{"compound": "rock-salt InTe", "method": "r2SCAN", "work of adhesion to SrTiO3(001) by r2SCAN [J/m²]": 0.18, "wetting ratio with SrTiO3(001) by r2SCAN": 0.45}